Formula & Space group & Theory & Result \\
\hline
tetragonal NbPd$_3$Zn$_2$ intermetallic & #123 & PET-OMAD-S (machine-learned potential) & C$_{44}$ 97.34 GPa; ν$_H$ 0.324; polycrystalline longitudinal sound velocity 4.951 km/s; aggregate shear-wave velocity V$_S$ 2.526 km/s; Debye temperature Θ$_D$ from the average sound velocity 346.3 K \\
tetragonal SiS2 & I-42d & WC & C$_{44}$ 36.87 GPa; ν$_H$ 0.210; polycrystalline longitudinal sound velocity 4.800 km/s; aggregate shear-wave velocity V$_S$ 2.908 km/s; Debye temperature Θ$_D$ from the average sound velocity 343.9 K \\
tetragonal As$_4$BeMgSi$_2$ & #82 & PET-OMAD-S (machine-learned potential) & C$_{44}$ 48.37 GPa; ν$_H$ 0.273; polycrystalline longitudinal sound velocity 5.533 km/s; aggregate shear-wave velocity V$_S$ 3.091 km/s; Debye temperature Θ$_D$ from the average sound velocity 371.0 K \\
tetragonal ScMnGe (scandium manganese germanide) & #139 & PET-OMat-S (machine-learned potential) & C$_{44}$ 57.78 GPa; ν$_H$ 0.252; polycrystalline longitudinal sound velocity 5.433 km/s; aggregate shear-wave velocity V$_S$ 3.127 km/s; Debye temperature Θ$_D$ from the average sound velocity 403.7 K \\
V5Ga3 & I-4m2 & PET-OMAD-S (machine-learned potential) & C$_{44}$ 67.85 GPa; ν$_H$ 0.398 \\
hexagonal YNb$_2$B$_6$ (yttrium niobium boride) & #191 & PET-OMat-S (machine-learned potential) & C$_{44}$ 224.8 GPa; ν$_H$ 0.155; polycrystalline longitudinal sound velocity 8.957 km/s; aggregate shear-wave velocity V$_S$ 5.722 km/s; Debye temperature Θ$_D$ from the average sound velocity 867.3 K \\
tetragonal Cd$_2$PoSe & #122 & DFT (PBEsol) & C$_{44}$ 17.96 GPa; frequency of the highest optical mode at Γ in the computed cell 178.8 cm-1; ν$_H$ 0.366; polycrystalline longitudinal sound velocity 3.025 km/s; aggregate shear-wave velocity V$_S$ 1.391 km/s; Debye temperature Θ$_D$ from the average sound velocity 146.3 K \\
tetragonal As$_2$BaGe & #122 & DFT (PBEsol) & C$_{44}$ 13.67 GPa; frequency of the highest optical mode at Γ in the computed cell 267.1 cm-1; ν$_H$ 0.317; polycrystalline longitudinal sound velocity 3.536 km/s; aggregate shear-wave velocity V$_S$ 1.831 km/s; Debye temperature Θ$_D$ from the average sound velocity 201.7 K \\
tetragonal MnFe$_6$Pt$_3$Ni$_4$ intermetallic & #99 & PET-OMat-S (machine-learned potential) & C$_{44}$ 116.6 GPa; ν$_H$ 0.283 \\
tetragonal Au$_4$In$_5$Sn$_3$ intermetallic & #121 & MACE-MPA-0 (machine-learned potential) & C$_{44}$ 14.97 GPa; ν$_H$ 0.369; polycrystalline longitudinal sound velocity 2.946 km/s; aggregate shear-wave velocity V$_S$ 1.342 km/s; Debye temperature Θ$_D$ from the average sound velocity 153.3 K \\
tetragonal Nb$_3$Ni$_2$ intermetallic & #139 & MACE-MPA-0 (machine-learned potential) & C$_{44}$ 69.63 GPa; ν$_H$ 0.331 \\
tetragonal Cs$_2$MgSnTe$_4$ (cesium magnesium tin telluride) & #121 & PET-MAD-S 1.6+D3(BJ) (machine-learned potential) & C$_{44}$ 9.46 GPa; ν$_H$ 0.258; polycrystalline longitudinal sound velocity 2.561 km/s; aggregate shear-wave velocity V$_S$ 1.462 km/s; Debye temperature Θ$_D$ from the average sound velocity 143.1 K \\
trigonal Ba$_3$Sc$_2$ZrO$_9$ (barium scandium zirconium oxide) & #164 & MACE-MPA-0 (machine-learned potential) & C$_{44}$ 64.17 GPa; ν$_H$ 0.306 \\
tetragonal Ag$_3$Te$_2$ (silver telluride) & #113 & PET-OMAD-S (machine-learned potential) & C$_{44}$ 12.07 GPa; ν$_H$ 0.382; polycrystalline longitudinal sound velocity 3.053 km/s; aggregate shear-wave velocity V$_S$ 1.332 km/s; Debye temperature Θ$_D$ from the average sound velocity 152.7 K \\
rhombohedral ordered InGa$_{0.5}$Al$_{0.5}$O$_3$ & #148 & SevenNet-0 (machine-learned potential) & C$_{44}$ 60.58 GPa; ν$_H$ 0.274; polycrystalline longitudinal sound velocity 6.070 km/s; aggregate shear-wave velocity V$_S$ 3.385 km/s; Debye temperature Θ$_D$ from the average sound velocity 504.8 K \\
rhombohedral BaPdGe$_2$ (barium palladium germanide) & #166 & MACE-MPA-0 (machine-learned potential) & C$_{44}$ 32.64 GPa; ν$_H$ 0.352; polycrystalline longitudinal sound velocity 3.654 km/s; aggregate shear-wave velocity V$_S$ 1.746 km/s; Debye temperature Θ$_D$ from the average sound velocity 201.4 K \\